| Crystal | System | Method | Remark | Result |
|---|---|---|---|---|
| O_3≡Si• defect near the interface of SiO2 on the polar faces of 4H-SiC | 4.6 Å into the amorphous SiO2 from interface 1, the Si face, (0001), of 4H-SiC against SiO2, total charge 0, reaction: Si-H + NH3 → Si-NH2 + H2 | RPBE | one path at one site in one model; an end point may not be fully relaxed; the path dips below its start; not checked against measurements | E_rel of the initial state (ref. charge-neutral passivated site alone and free NH3) 0.63 eV |
| a Si dangling bond (backed by three N) near the interface of Si3N4 on the polar faces of GaN | 5.1 Å into the amorphous Si3N4 from interface 2, the N face, (000-1), of GaN against Si3N4, total charge 0, reaction: among the atoms of Si-H + NH3, a step that breaks Si-H, Si-H and N-H and forms Si-H, Si-H and H-N | HSE06 | one path at one site in one model; not checked against measurements | E_rel of the initial state (ref. charge-neutral passivated site alone and free NH3) 0.71 eV; E_final − [E(isolated neutral passivated site) + E(NH3, gas)] 0.71 eV |